Computed values

Crystal; Symmetry; Functional; Result
K3Sr2NpO6; C2/m; DFT (r2SCAN); "Np spin moment magnitude (with SOC) 1.71 μ_B; spin contribution to the total magnetic moment with SOC 1.88 μB per formula unit"
TlGdP2Se6; P21; r²SCAN+rVV10; "Gd spin moment magnitude (with SOC) 7.00 μ_B; spin contribution to the total magnetic moment with SOC 6.98 μB per formula unit"
Rb3Ce2BiSe6; C2/m; r²SCAN+rVV10; Ce spin moment magnitude (with SOC) 1.01 μ_B
Mn4CoAuN2; P-6m2; DFT (r2SCAN); Co spin moment magnitude (with SOC) 1.72 μ_B
FeNi5Ir2; Pbam; DFT (r2SCAN); "Fe spin moment magnitude (with SOC) 3.15 μ_B; Ni spin moment magnitude (with SOC) 0.83 μ_B; Ir spin moment magnitude (with SOC) 0.61 μ_B; spin contribution to the total magnetic moment with SOC 8.19 μB per formula unit"
ScIr4Sn6; I-42m; DFT (r2SCAN); Sc spin moment magnitude (with SOC) 0.27 μ_B
Zr2FeIr; P4/mmm; DFT (r2SCAN); Fe spin moment magnitude (with SOC) 1.91 μ_B
CeVI6; P-31m; r²SCAN+U+rVV10; "Ce spin moment magnitude (with SOC) 0.29 μ_B; V spin moment magnitude (with SOC) 2.58 μ_B; spin contribution to the total magnetic moment with SOC 3.01 μB per formula unit"